According to r2SCAN+rVV10, lithium tetrabromogallate (space group P2₁/c, no. 14) has a density-of-states mass of conduction electrons of 0.60 m_0, a conduction band effective density of states Nc at 300 K of 1.2e+19 cm^-3, a ΔE to next CB of 0.21 eV, an effective mass (holes) of 4.5 m_0, a hole density-of-states effective mass of 7.4 m_0 and a NV (300 K) of 5.1e+20 cm^-3.
At the r2SCAN+rVV10 level, Se2 Te1 (space group P2₁/c, no. 14) shows a density-of-states mass of conduction electrons of 1.4 m_0, a conduction band effective density of states Nc at 300 K of 4.1e+19 cm^-3, a ΔE to next CB of 0.09 eV, an effective mass (holes) of 0.86 m_0, a hole density-of-states effective mass of 1.9 m_0 and a NV (300 K) of 6.5e+19 cm^-3.
At the r2SCAN+rVV10 level, RbTlCdCl6 (space group P312) shows a density-of-states mass of conduction electrons of 1.0 m_0, a conduction band effective density of states Nc at 300 K of 2.6e+19 cm^-3, a ΔE to next CB of 2.46 eV, an effective mass (holes) of 10 m_0, a hole density-of-states effective mass of 20 m_0 and a NV (300 K) of 2.3e+21 cm^-3.
At the r2SCAN+rVV10 level, Se2S (space group P1) shows a density-of-states mass of conduction electrons of 0.89 m_0, a conduction band effective density of states Nc at 300 K of 2.1e+19 cm^-3, a ΔE to next CB of 0.23 eV, an effective mass (holes) of 1.5 m_0, a hole density-of-states effective mass of 3.4 m_0 and a NV (300 K) of 1.6e+20 cm^-3.
According to r2SCAN+rVV10, Pm1 Pr2 Rb3 S6 (space group C2/m, no. 12) has a density-of-states mass of conduction electrons of 1.4 m_0, a conduction band effective density of states Nc at 300 K of 4e+19 cm^-3, a ΔE to next CB of 0.45 eV, an effective mass (holes) of 1.0 m_0, a hole density-of-states effective mass of 1.8 m_0 and a NV (300 K) of 6.2e+19 cm^-3.
According to DFT-r2SCAN, Ca2ZnMoO6 (space group P21/c) has a density-of-states mass of conduction electrons of 3.4 m_0, a conduction band effective density of states Nc at 300 K of 1.5e+20 cm^-3, a ΔE to next CB of 0.00 eV, an effective mass (holes) of 2.3 m_0, a hole density-of-states effective mass of 3.3 m_0 and a NV (300 K) of 1.5e+20 cm^-3.
According to DFT-r2SCAN, F5 Hg1 Pd1 (space group C2/c, no. 15) has a density-of-states mass of conduction electrons of 1.9 m_0, a conduction band effective density of states Nc at 300 K of 6.8e+19 cm^-3, a ΔE to next CB (same spin) of 0.43 eV, an effective mass (holes) of 1.1 m_0, a hole density-of-states effective mass of 9.1 m_0 and a NV (300 K) of 6.8e+20 cm^-3.
According to DFT-r2SCAN, Fe1 P4 Si4 (space group P1, no. 1) has a density-of-states mass of conduction electrons of 1.5 m_0, a conduction band effective density of states Nc at 300 K of 4.8e+19 cm^-3, a ΔE to next CB of 0.25 eV, an effective mass (holes) of 2.1 m_0, a hole density-of-states effective mass of 3.3 m_0 and a NV (300 K) of 1.5e+20 cm^-3.
According to r2SCAN+rVV10, K1 Ni1 P1 S4 (space group P4₂/mnm, no. 136) has a density-of-states mass of conduction electrons of 1.3 m_0, a conduction band effective density of states Nc at 300 K of 3.6e+19 cm^-3, a ΔE to next CB of 0.00 eV, an effective mass (holes) of 5.7 m_0, a hole density-of-states effective mass of 12 m_0 and a NV (300 K) of 9.8e+20 cm^-3.
At the r2SCAN+U level, Cs2 F6 Fe1 Na1 (space group Fm3̄m, no. 225) shows a density-of-states mass of conduction electrons of 38 m_0, a conduction band effective density of states Nc at 300 K of 5.8e+21 cm^-3, a ΔE to next CB (same spin) of 0.00 eV, an effective mass (holes) of 11 m_0, a hole density-of-states effective mass of 10 m_0 and a NV (300 K) of 8e+20 cm^-3.
At the DFT-r2SCAN level, silver bismuth sulfide (space group R3̄m, no. 166) shows a density-of-states mass of conduction electrons of 0.41 m_0, a conduction band effective density of states Nc at 300 K of 6.6e+18 cm^-3, a ΔE to next CB of 1.52 eV, an effective mass (holes) of 0.33 m_0, a hole density-of-states effective mass of 1.8 m_0 and a NV (300 K) of 5.8e+19 cm^-3.
According to r2SCAN+rVV10, As1 Cl1 I2 Zn3 (space group Pm, no. 6) has a density-of-states mass of conduction electrons of 0.22 m_0, a conduction band effective density of states Nc at 300 K of 2.6e+18 cm^-3, a ΔE to next CB of 1.02 eV, an effective mass (holes) of 0.41 m_0, a hole density-of-states effective mass of 1.0 m_0 and a NV (300 K) of 2.6e+19 cm^-3.
At the DFT-r2SCAN level, high-temperature cubic potassium perchlorate shows a density-of-states mass of conduction electrons of 0.62 m_0, a conduction band effective density of states Nc at 300 K of 1.2e+19 cm^-3, a ΔE to next CB of 1.65 eV, an effective mass (holes) of 3.7 m_0, a hole density-of-states effective mass of 17 m_0 and a NV (300 K) of 1.7e+21 cm^-3.
At the r2SCAN+rVV10 level, RbPbAuS2 (space group Cmme) shows a density-of-states mass of conduction electrons of 0.43 m_0, a conduction band effective density of states Nc at 300 K of 7.2e+18 cm^-3, a ΔE to next CB of 0.78 eV, an effective mass (holes) of 1.2 m_0, a hole density-of-states effective mass of 1.3 m_0 and a NV (300 K) of 3.8e+19 cm^-3.
At the r2SCAN+rVV10 level, SeS2 (space group P1) shows a density-of-states mass of conduction electrons of 0.92 m_0, a conduction band effective density of states Nc at 300 K of 2.2e+19 cm^-3, a ΔE to next CB of 0.65 eV, an effective mass (holes) of 1.7 m_0, a hole density-of-states effective mass of 3.3 m_0 and a NV (300 K) of 1.5e+20 cm^-3.
According to r2SCAN+rVV10, C6H7N3O (space group C2/c) has a density-of-states mass of conduction electrons of 9.9 m_0, a conduction band effective density of states Nc at 300 K of 7.8e+20 cm^-3, a ΔE to next CB of 0.00 eV, an effective mass (holes) of 26 m_0, a hole density-of-states effective mass of 21 m_0 and a NV (300 K) of 2.4e+21 cm^-3.